OH-terminated amorphous HfO2 (6.7 OH nm⁻²), reaction O-H* + HfCp(NMe2)3 → O-Hf(C5H5)(NMe2)2* + HNMe2 (HfCp(NMe2)3 = (cyclopentadienyl)tris(dimethylamido)hafnium) at a full inhibitor layer of 1,2,4-triazole (bound by triazole + OH* → C2H2N3* + H2O; 4.2 per nm²), 1.19 nm² supercell by r2SCAN+rVV10 (remark: not checked against measurements; a surface atom is drawn up, over an unknown barrier; one patch of a glass that a learned potential made) -> E(adsorbed products) − E(separated reactants) -0.30 eV, energy of the separated products relative to the separated reactants 0.25 eV